First-principles data

Ag3 Cu2 Ir2 in C2/m
functional: DFT (PBEsol)
mean first-shell distance at the Ir site: 2.463 Å

Ag3 Al4 Ir6 Rh3 in Cm
functional: DFT (PBEsol)
mean first-shell distance at the Ir site: 2.751 Å

Co1 Ir2 Ni3 Si6 in P4mm
functional: DFT (r2SCAN)
remark: doubtful: the result may have an error that comes from the set-up or the analysis
mean first-shell distance at the Ir site: 2.541 Å